DFT results

TASK gives a Si dangling bond (backed by three N) near the interface of SiO2 on Si3N4 (6.8 angstroms inside the Si3N4 (amorphous) from interface 1) (remark: one site in one model; shallow levels aren't counted; a lower state of another sort isn't counted) a stable charge with the Fermi level at the VBM of amorphous Si3N4 of 1 e and a stable charge with the Fermi level at the CBM of amorphous Si3N4 of -1 e.